Compound & System & Theory & Remark & Result \\
\hline
clean α-Al₂O₃(0001) & Cl atom (bonded to Si, and to Al of the surface; one of 2 alike) of intact adsorbed SiH2Cl2, adsorbed at a surface density of 0.73 × 10¹⁴ per cm² & r²SCAN+rVV10 & at best metastable, as a reacted form is lower & bond length Cl-Si 2.09 Å; bond length Cl-Al (to the surface) 2.57 Å; height above the adsorbate-free surface's top heavy atom 2.6 Å \\
Ru(0001)-(2×2) with 0.25 ML of O in hcp sites & Cl atom (in ClHSi; bonded to Si, and to Ru of the surface) of reacted SiH3Cl (split into ClHSi (on O and Ru) and 2 × H (on Ru)), adsorbed at a surface density of 0.99 × 10¹⁴ per cm² & r²SCAN+rVV10 & other products may be lower & bond length Cl-Si 2.18 Å; bond length Cl-Ru (to the surface) 2.50 Å; height above the adsorbate-free surface's top heavy atom 1.3 Å \\
hydrogen-terminated silicon (111) with one hydrogen atom on each outermost silicon atom & Cl atom (bonded to Si of the surface; one of 2 alike) of reacted Cl2 (split into 2 × Cl (on Si)), adsorbed at a surface density of 0.87 × 10¹⁴ per cm² & r²SCAN+rVV10 & other products may be lower & bond length Cl-Si (to the surface) 2.11 Å; height above the adsorbate-free surface's top heavy atom 2.2 Å \\
SiO₂ (amorphous, dried, strained and exposed Si, free OH: 1.4/nm²) & Cl atom (bonded to Si of the surface) of reacted ZrCl4 (split into Cl3Zr (on O) and Cl (on Si)), adsorbed at a surface density of 0.69 × 10¹⁴ per cm² & r²SCAN+rVV10 & one small patch, and a learned potential made the glass; the surface is metastable, as it has a lower form; other products may be lower & bond length Cl-Si (to the surface) 2.03 Å; height above the adsorbate-free surface's top heavy atom 0.3 Å \\